At the LAK on r2SCAN geometries level, a Ga atom (bonded to 4 O; 3.27 Å from the defect) at an O vacancy holding one H (charge +1; as H on metal; the missing O was bonded to 1 In, 2 Ga and 1 Zn; nearest metals Ga at 1.7 Å, In at 2.5 Å, Ga at 2.6 Å, Zn at 2.7 Å and Ga at 3.4 Å) in underdense amorphous InGaZnO4 of density 5.53 g/cm³ (remark: such values missed their lab check; a learned potential made the glass) shows a quadrupole interaction constant C_Q of the ⁷¹Ga nucleus of -16.2 MHz.

At the ωB97M-V//r2SCAN+rVV10 level, the reaction O-H* + RuCp2 → O-Ru(C5H5)* + CpH (RuCp2 = bis(cyclopentadienyl)ruthenium) at a full inhibitor layer of bis(dimethylamino)dimethylsilane (bound by SiMe2(NMe2)2 + H* → SiC4H12N* + C2H7N; 2.1 per nm²) on a-SiO2 with a surface OH coverage of 4.1 per nm² (1.45 nm² supercell) (remark: not checked against measurements; one patch of a glass that a learned potential made; the separated products may be too high; the slab has a lower form) shows a reaction energy to the fully separated products, referenced to the separated reactants of 2.23 eV.